First-principles data

Q: What does r²SCAN+rVV10 give for the reaction O-BCl(OH)* + H2O → O-B(OH)2* + HCl (co-reactant's ligand exchange; following O-H* + BCl3 → O-BCl2* + HCl and then O-BCl2* + H2O → O-BCl(OH)* + HCl; the grafted B is bonded to one O of the surface) on α-cristobalite SiO2(101) with 4.9 single silanols per nm² (1.63 nm² cell) (remark: not checked against measurements)?
A: The reactant E_ad (negative for exothermic adsorption) is -0.75 eV, the E_rxn (non-interacting reactants to non-interacting products) is -0.42 eV, the reaction energy from isolated reactants to adsorbed products (before desorption) is -0.91 eV and the desorption energy of the gaseous byproduct is 0.48 eV.